TmMn2 in P6_3/mmc, hexagonal was studied in r2SCAN, where its free-carrier plasma frequency equals 1.02 eV, its RMS Fermi velocity equals 1.02 ×10⁵ m/s, its resistivity–mean free path product (ρλ) equals 52.1 ×10⁻¹⁶ Ω m², its minimum unscreened plasma frequency equals 0.95 eV, its ω_p,max equals 1.05 eV and its best-axis ρλ equals 50.0 ×10⁻¹⁶ Ω m². Within r2SCAN, NpPuN3 in C2/m, monoclinic is found to have a free-carrier plasma frequency of 0.88 eV, an RMS Fermi velocity of 1.12 ×10⁵ m/s, a resistivity–mean free path product (ρλ) of 77.0 ×10⁻¹⁶ Ω m², a minimum unscreened plasma frequency of 0.76 eV, an ω_p,max of 1.05 eV and a best-axis ρλ of 57.3 ×10⁻¹⁶ Ω m². Within r2SCAN, Ti3Nb3Sb2 in R32 is found to have a free-carrier plasma frequency of 3.22 eV, an RMS Fermi velocity of 2.51 ×10⁵ m/s, a resistivity–mean free path product (ρλ) of 12.7 ×10⁻¹⁶ Ω m², a minimum unscreened plasma frequency of 3.16 eV, an ω_p,max of 3.34 eV and a best-axis ρλ of 11.5 ×10⁻¹⁶ Ω m². Nb4Rh in R-3m, rhombohedral was studied in r2SCAN, where its free-carrier plasma frequency equals 5.01 eV, its RMS Fermi velocity equals 4.63 ×10⁵ m/s, its resistivity–mean free path product (ρλ) equals 9.82 ×10⁻¹⁶ Ω m², its minimum unscreened plasma frequency equals 4.90 eV, its ω_p,max equals 5.23 eV and its best-axis ρλ equals 9.47 ×10⁻¹⁶ Ω m². CaIn5Bi2 in Pbam, orthorhombic was studied in r2SCAN+rVV10, where its free-carrier plasma frequency equals 4.13 eV, its RMS Fermi velocity equals 7.05 ×10⁵ m/s, its resistivity–mean free path product (ρλ) equals 21.9 ×10⁻¹⁶ Ω m², its minimum unscreened plasma frequency equals 3.24 eV, its ω_p,max equals 4.94 eV and its best-axis ρλ equals 16.8 ×10⁻¹⁶ Ω m². Ac2Sc2Ge2C in I4/mmm, tetragonal was studied in r2SCAN, where its free-carrier plasma frequency equals 1.31 eV, its RMS Fermi velocity equals 4.83 ×10⁵ m/s, its resistivity–mean free path product (ρλ) equals 147 ×10⁻¹⁶ Ω m², its minimum unscreened plasma frequency equals 1.25 eV, its ω_p,max equals 1.34 eV and its best-axis ρλ equals 143 ×10⁻¹⁶ Ω m². Within r2SCAN, Ni2Rh4Zn in C2/m is found to have a free-carrier plasma frequency of 3.15 eV, an RMS Fermi velocity of 2.29 ×10⁵ m/s, a resistivity–mean free path product (ρλ) of 13.1 ×10⁻¹⁶ Ω m², a minimum unscreened plasma frequency of 2.77 eV, an ω_p,max of 3.43 eV and a best-axis ρλ of 11.5 ×10⁻¹⁶ Ω m². Within r2SCAN+rVV10, PdAu2Bi4 in R-3m, rhombohedral is found to have a free-carrier plasma frequency of 6.15 eV, an RMS Fermi velocity of 9.30 ×10⁵ m/s, a resistivity–mean free path product (ρλ) of 13.0 ×10⁻¹⁶ Ω m², a minimum unscreened plasma frequency of 5.93 eV, an ω_p,max of 6.57 eV and a best-axis ρλ of 11.3 ×10⁻¹⁶ Ω m². Within r2SCAN+U, MgNi2O4 in Pmmn, orthorhombic is found to have a free-carrier plasma frequency of 0.22 eV, an RMS Fermi velocity of 1.00 ×10⁵ m/s, a minimum unscreened plasma frequency of 0.08 eV, an ω_p,max of 0.27 eV and a best-axis ρλ of 739 ×10⁻¹⁶ Ω m². La3Pd3Zn8 in Immm, orthorhombic was studied in r2SCAN, where its free-carrier plasma frequency equals 3.49 eV, its RMS Fermi velocity equals 3.93 ×10⁵ m/s, its resistivity–mean free path product (ρλ) equals 17.5 ×10⁻¹⁶ Ω m², its minimum unscreened plasma frequency equals 2.98 eV, its ω_p,max equals 4.27 eV and its best-axis ρλ equals 12.6 ×10⁻¹⁶ Ω m². Within r2SCAN, Pd3Ga in P4/mbm, tetragonal is found to have a free-carrier plasma frequency of 4.53 eV, an RMS Fermi velocity of 5.16 ×10⁵ m/s, a resistivity–mean free path product (ρλ) of 13.2 ×10⁻¹⁶ Ω m², a minimum unscreened plasma frequency of 4.46 eV, an ω_p,max of 4.68 eV and a best-axis ρλ of 12.7 ×10⁻¹⁶ Ω m². CrMn2Co in Fm-3m was studied in r2SCAN, where its free-carrier plasma frequency equals 3.56 eV, its RMS Fermi velocity equals 4.16 ×10⁵ m/s, its resistivity–mean free path product (ρλ) equals 17.4 ×10⁻¹⁶ Ω m² and its degree of spin polarization of the current equals 100 %. CaY2Ag2 in P4/mbm, tetragonal was studied in r2SCAN, where its free-carrier plasma frequency equals 2.54 eV, its RMS Fermi velocity equals 2.50 ×10⁵ m/s, its resistivity–mean free path product (ρλ) equals 21.0 ×10⁻¹⁶ Ω m², its minimum unscreened plasma frequency equals 2.50 eV, its ω_p,max equals 2.63 eV and its best-axis ρλ equals 20.5 ×10⁻¹⁶ Ω m². Within r2SCAN, Li2ScIrO6 in P2_1/c, monoclinic is found to have a free-carrier plasma frequency of 1.08 eV, an RMS Fermi velocity of 1.46 ×10⁵ m/s, a resistivity–mean free path product (ρλ) of 70.1 ×10⁻¹⁶ Ω m², a minimum unscreened plasma frequency of 0.68 eV, an ω_p,max of 1.31 eV and a best-axis ρλ of 50.1 ×10⁻¹⁶ Ω m². Within r2SCAN, EuCu4P3 in P4/mmm, tetragonal is found to have a free-carrier plasma frequency of 3.72 eV, an RMS Fermi velocity of 5.13 ×10⁵ m/s, a resistivity–mean free path product (ρλ) of 19.3 ×10⁻¹⁶ Ω m², a minimum unscreened plasma frequency of 3.56 eV, an ω_p,max of 3.79 eV and a best-axis ρλ of 18.7 ×10⁻¹⁶ Ω m². Within r2SCAN, Pd8SnGe2 in Immm is found to have a free-carrier plasma frequency of 4.73 eV, an RMS Fermi velocity of 7.00 ×10⁵ m/s, a resistivity–mean free path product (ρλ) of 15.9 ×10⁻¹⁶ Ω m², a minimum unscreened plasma frequency of 4.02 eV, an ω_p,max of 5.24 eV and a best-axis ρλ of 13.0 ×10⁻¹⁶ Ω m².